{"formula": "interstitial Ir in amorphous Ta₃N₅", "case": "net charge +3, mean of per-cell minimum-energy sites", "xc": "DFT-r2SCAN", "remark": "this method missed its lab check; a learned potential made the glass", "dNN of Ir [Å]": 1.96}
{"formula": "an extra Ir atom in hydrogenated amorphous carbon (a-C:H) with 36% H", "case": "charge +1, mean over cells' lowest sites", "xc": "DFT-r2SCAN", "remark": "this method missed its lab check; the glass is a bond-switching model; charge or spin leaves the guest in some cells", "dNN of Ir [Å]": 1.80}
{"formula": "one extra Ir atom in porous carbon-doped silicon oxide (SiCOH) with two methyl groups for each three Si", "case": "net charge +2, mean of per-cell minimum-energy sites", "xc": "DFT-r2SCAN", "remark": "this method missed its lab check; the glass is a bond-switching model", "dNN of Ir [Å]": 1.78}